Computed values

A (010)-oriented slab of TaPd6Cu5 (thickness ≈ 12 Å, indexed as {110} in the underlying tetragonal cell, Ni substituted for the outermost Cu) was studied in HSE06, where its magnetization M equals 0.2 Bohr magnetons per atom.